- scandium orthotantalate in #119: PET-OMAD-S (machine-learned potential) elastic tensor component C44 31.48 GPa, ν_VRH 0.359, isotropic aggregate VP 6.300 km s⁻¹, polycrystalline shear wave velocity 2.954 km s⁻¹, θD^el 420.2 K
- Pb2Sn2S3Se in R-3m: PBEsol volume 25.3 Å³/atom
- YGaF6 in R-3: PBEsol volume 16.1 Å³/atom
- Ba2Cd3AgGe4 in #21: r2SCAN+SOC theoretical band gap Eg 0.00 eV
- MgGeP2O8 in C2/m, +2% uniaxial strain along [001]: LDA volume 10.4 Å³/atom
- Ba4N2BrI in #166: BEEF-vdW me* 0.62 m_e
- CaMn2Si2N in #139: r2SCAN+SOC (remark: not the ground state) net magnetic moment μ 0.78 Bohr magnetons per atom
- YNi4Cu in #216: SevenNet-0 (machine-learned potential) isotropic aggregate VP 5.093 km s⁻¹, polycrystalline shear wave velocity 2.236 km s⁻¹, θD^el 315.4 K
- TaNb2Cr2Mo in #65, under biaxial strain of +1.2% in the (010) plane: TM density of states N(E) averaged over approximately EF ± 0.2 eV 0.814 states/eV per atom, energy difference ΔE with respect to the unstrained lattice 4.415 meV/atom, direction-averaged in-plane stress σip (positive for tension) 3.951 GPa
- Ti5VC6 in #164: rVV10 (remark: doubtful: it includes the strain energy of another functional's geometry) ΔHf -0.78 eV per atom
- hcp Au in P63/mmc: EAM (force field) (remark: without LO-TO splitting) highest optical phonon frequency at Γ 117 1/cm
- Zn3MoN4 in #31, under biaxial strain of -3% in the (001) plane: r2SCAN0 theoretical band gap Eg 4.18 eV
- CdAlBiS in #160: PBEsol theoretical band gap Eg 0.00 eV
- Mg4Zn4S5Se3 in R3m: PBEsol elastic tensor component C13 39.85 GPa, elastic tensor component C33 111.0 GPa, elastic tensor component C44 16.28 GPa, ν_VRH 0.342, isotropic aggregate VP 5.039 km s⁻¹, polycrystalline shear wave velocity 2.469 km s⁻¹
- NbHf2SiC4 in #156: r2SCAN+D3(BJ) volume 13.9 Å³/atom
- RbNaMg2As2 in #99, lattice fixed to that of KNaMg2As2: PBEsol theoretical minimum direct band gap 0.999 eV